Calculations on Sn2SiSe6 (No. 72) with G0W0 with the Bethe-Salpeter equation (from r²SCAN) yield a lowest zero-momentum exciton energy EX (G0W0/BSE) of 2.26 eV and a theoretical exciton binding energy included in the optical gap of 0.25 eV.
Calculations on Pd3P2S8 (No. 164) with G0W0 with the Bethe-Salpeter equation (from r²SCAN) yield a lowest zero-momentum exciton energy EX (G0W0/BSE) of 2.33 eV and a theoretical exciton binding energy included in the optical gap of 0.41 eV.
Calculations on ZnAl4S7 (No. 31) with G0W0 with the Bethe-Salpeter equation (from r²SCAN) yield a lowest zero-momentum exciton energy EX (G0W0/BSE) of 4.65 eV and a theoretical exciton binding energy included in the optical gap of 0.46 eV.
With G0W0 with the Wannier-Mott model (from r²SCAN), we obtain for TlGe3SbTe5 (R3m) (remark: with the binding by the Wannier-Mott model) a lowest zero-momentum exciton energy EX (G0W0/BSE) of 0.79 eV.
Calculations on ZrSiO4 (No. 141) with G0W0 with the Bethe-Salpeter equation (from r²SCAN) yield a lowest zero-momentum exciton energy EX (G0W0/BSE) of 6.52 eV and a theoretical exciton binding energy included in the optical gap of 1.07 eV.
With G0W0 with the Bethe-Salpeter equation (from r²SCAN), we obtain for Hf3SiO8 (No. 121) a lowest zero-momentum exciton energy EX (G0W0/BSE) of 6.23 eV and a theoretical exciton binding energy included in the optical gap of 0.94 eV.
Calculations on RbNdS2 (No. 166) with G0W0 with the Bethe-Salpeter equation (from r²SCAN) (remark: 4f levels left out) yield a lowest zero-momentum exciton energy EX (G0W0/BSE) of 4.08 eV and a theoretical exciton binding energy included in the optical gap of 0.43 eV.
With G0W0 with the Bethe-Salpeter equation (from r²SCAN), we obtain for Ba3MgTa2O9 (No. 164) a lowest zero-momentum exciton energy EX (G0W0/BSE) of 4.91 eV and a theoretical exciton binding energy included in the optical gap of 0.77 eV.
With G0W0 with the Bethe-Salpeter equation (from r²SCAN), we obtain for AgAlO2 (No. 33) a lowest zero-momentum exciton energy EX (G0W0/BSE) of 2.76 eV and a theoretical exciton binding energy included in the optical gap of 0.36 eV.
With G0W0 with the Wannier-Mott model (from r²SCAN), we obtain for ordered MoTe1.5Se0.5 (No. 156) (remark: with the binding by the Wannier-Mott model) a lowest zero-momentum exciton energy EX (G0W0/BSE) of 1.00 eV.
Calculations on Hf2N2S (No. 164) with G0W0 with the Wannier-Mott model (from r²SCAN) (remark: with the binding by the Wannier-Mott model) yield a lowest zero-momentum exciton energy EX (G0W0/BSE) of 2.97 eV.
With G0W0 with the Bethe-Salpeter equation (from r²SCAN), we obtain for Hf3SnO8 (P2) a lowest zero-momentum exciton energy EX (G0W0/BSE) of 5.58 eV and a theoretical exciton binding energy included in the optical gap of 0.61 eV.